Simulation summary

Formula; Method; Remark; ε(0)
amorphous Ti25.3Zr8O66.7; r²SCAN; a learned potential made the glass; 29.8